Computed values

Compound; Symmetry; Case; Method; ε∞ (AMSET input)
cubic As3 Mg6 P1; Ia-3, cubic; -; perturbation theory (r2SCAN); 6.9
monoclinic Ag2 Cd1 Se4 Sn1; Pc, monoclinic; -; perturbation theory (r2SCAN); 8.3
rhombohedral Ge1 Si2; R-3, rhombohedral; temperature: 600, bands: hse06, carriers: electrons, doping: 21; perturbation theory (r2SCAN); 17.9
tetragonal Mg3Sb2 (magnesium antimonide); I-42d, tetragonal; temperature: 900, bands: hse06, carriers: holes, doping: 19; perturbation theory (r2SCAN); 8.4
orthorhombic Bi1 Li1 Sr1; Pnma, orthorhombic; temperature: 600, bands: hse06, carriers: electrons, doping: 19; perturbation theory (r2SCAN); 9.9
monoclinic In1 Rb1 Sb4; C2, monoclinic; temperature: 600, bands: hse06, carriers: electrons, doping: 19; perturbation theory (r2SCAN); 10.7
TiAuIn; F-43m; temperature: 300, bands: hse06, carriers: holes, doping: 19; perturbation theory (r2SCAN); 24.7
CdSb2Br2; R-3m; temperature: 900, bands: hse06, carriers: electrons, doping: 19; perturbation theory (r2SCAN); 7.0
antiperovskite Li3HTe; -; temperature: 900, bands: hse06, carriers: holes, doping: 19; perturbation theory (r2SCAN); 5.5
AgCuZn2Au2Si2Te8; P-4; temperature: 600, bands: hse06, carriers: holes, doping: 19; perturbation theory (r2SCAN); 12.0
tetragonal Al2 Mg1 Sb4 Sn1; I-4, tetragonal; temperature: 600, bands: hse06, carriers: electrons, doping: 19; perturbation theory (r2SCAN); 11.7
tetragonal Au1 Be1 Cu1 Ge1 Te4; I-4, tetragonal; temperature: 600, bands: hse06, carriers: electrons, doping: 19; perturbation theory (r2SCAN); 15.3
orthorhombic Sb2Te3 (antimony telluride); Pnma, orthorhombic; temperature: 600, carriers: electrons, doping: 19; DFT-r2SCAN; 24.9
tetragonal As2 Ba4 Se1; I-42d, tetragonal; temperature: 600, bands: hse06, carriers: holes, doping: 19; perturbation theory (r2SCAN); 7.6
rhombohedral Ga1 In1 O6 Sn1 Zn1; R3, rhombohedral; temperature: 300, bands: hse06, carriers: electrons, doping: 19; perturbation theory (r2SCAN); 4.3
stannite Cu2CdSiTe4; I-42m; -; perturbation theory (r2SCAN); 10.8